r2SCAN+SOC run on ZrZnAg in I4mm finished: density of states N(E) averaged over approximately EF ± 0.2 eV = 0.847 states/eV per atom, Fermi-surface average of vF = 4.364 10⁵ m/s
r²SCAN run on Ga3PdLa in I4mm finished: lowest optical-branch frequency at the BZ center (negative for an imaginary mode) = 72.14 cm⁻¹